formula	symmetry	case	method	surface energy γ [J/m^2]	experimental value
In	I4/mmm	(001) surface, 6.8 Å film	DFT (PBEsol)	0.49	In (I4/mmm): mean surface energy = 0.63 J/m² (generally measured just below melting point)